Simulation summary

HISS run on diamond cubic Si, substitutional Ge next to substitutional S, total magnetic moment 0 μB for q = +2 and 1 μB for q = +1 (remark: this method missed its lab check) finished: (+2/+1) thermodynamic transition level above the valence band edge = 0.67 eV, (+2/+1) thermodynamic transition level below the conduction band edge = 0.75 eV
RPBE on rescaled r2SCAN geometries run on MoSi2 in I4/mmm, isolated [110] wire in vacuum, 2 nm in diameter,, Mo36Si70 per period, 106 atoms in total (remark: functionals differ widely on its moments; its moments gain little, and may vanish with more k-points) finished: g(E_F), electronic density of states per atom at the Fermi level = 0.367 states/(eV atom)
r2SCAN+rVV10 run on β-Si3N4(10-10) surface with NH2 and NH densities of 4.5 and 4.5 per nm², after 0.8 HCl per nm² were adsorbed, in-plane supercell area: 1.32 nm2 (remark: from a provisional projection) finished: mean H-N ICOHP for added H bonded to 1 N = -8.52 eV, ⟨ICOBI⟩(H–N), added H, CN_N = 1 = 0.77
r²SCAN run on TiB2 in P6/mmm, migration of the Ta interstitial finished: tantalum Bader net charge in the minimum-energy state = 1.55 e, μ(Ta) in the lowest-energy state = 0 μB, relaxation volume Ω_rel of the lowest-energy state = 22.0 Å3, nearest tantalum-boron separation in the lowest-energy state = 2.39 Å, nearest tantalum-titanium separation in the lowest-energy state = 3.06 Å
r2SCAN molecular dynamics run on reconstructed amorphous SiO2 surface with free OH, with 5.5 HF/nm² added, recoil ejection of SiF2(OH) from the surface, individual trajectory after a 14.24 eV surface-normal kick toward the vacuum on SiF2(OH) as a whole, linked to the slab by 1 Si–O bond, its Si located 1.40 Å below the uppermost atom, 1.45 nm² cell at 0 K (remark: a learned potential made the glass) finished: ΔE_pot(t = 127.3 fs) = 8.77 eV, ΔE_pot(t = 164.8 fs) = 10.24 eV, ΔE_pot(t = 204.96 fs) = 10.09 eV
GGA-PBEsol run on wz-AlN:Mg,Hf with 16.7% Mg and 16.7% Hf as percentages of all cation sites, biaxially strained (-1%) (0001) film, single Al32Mg8Hf8N48 SQS, coherent polarization reversal through the layered hexagonal phase (remark: the same calculation in r2SCAN+rVV10 missed its lab check; real films switch at far lower fields) finished: forward-switching intrinsic E_c, from the steepest gradient of the energy–polarization path = 25.7 MV/cm, backward intrinsic coercive field (maximum-slope estimate from the switching path) = 25.2 MV/cm
r2SCAN+rVV10+SOC run on cesium ad-atom on a single freestanding sheet of 2H-phase WSe2 (remark: a shallow level, mostly set by the cell's size; depends on the cell's size; such values missed their lab check) finished: (+1/0) thermodynamic transition level above the valence band edge = 1.08 eV, (+1/0) thermodynamic transition level below the conduction band edge = 0.33 eV, absolute (+1/0) transition level (vacuum level = 0) = -4.01 eV
HSE run on cubic Y2O3 in Ia-3, Hf substituting for Y, charge 0, spin 1/2, on the Y site with 6 O at a mean 2.28 Å, about C1 symmetry, nucleus: Y with 6 O at 2.24 to 2.38 Å, 3.82 Å from the atom with the most spin (remark: hardly checked against measurements for such a metal; the orbital term is left out, and may be large; the isotropic part lacks core polarization) finished: isotropic hyperfine constant a of yttrium-89 = -31.0 MHz, Y-89 axial HFCC b (A∥ = a_iso + 2b) = -3.29 MHz